DFT results

- YSc₂Pt₉ (P4/mmm, no. 123), V_Pt× defect (site 3 of 4), relative to the pure elements, supercell of 24 atoms: r²SCAN+D3(BJ)+SOC (remark: doubtful: it includes the strain energy of another functional's geometry) formation energy E_f 2.6 eV
- Ag₃In₇Sn₂ (P3m1, no. 156), Sn_In× defect (site 2 of 7), relative to the pure elements, supercell of 36 atoms: DFT (PBEsol) formation energy E_f 0.0 eV